## NiCl/Ni₂Al₃(101̄1) (Al-terminated)
rev-vdW-DF2 results
shortest bond from adsorbate Ni to surface Al: 2.35 Å
shortest bond from adsorbate Cl to surface Al: 2.34 Å
Ni-Cl bond length within the adsorbate: 2.27 Å